DFT results

formula & symmetry & functional & density of states within about 0.2 eV of the Fermi energy [states/eV per atom] & near-E$_F$ spin polarization [%] & highest spin magnetic moment among all atomic sites [μB] & Drude ħω_p (rms average over x, y and z) [eV] & in-plane Drude plasma frequency [eV] & intraband plasma energy for polarisation parallel to the c axis [eV] \\
\hline
PdNiV & P4/nmm & PBEsol & 1.028 & 28.86 & 0.754 & 3.180 & 3.349 & 2.811 \\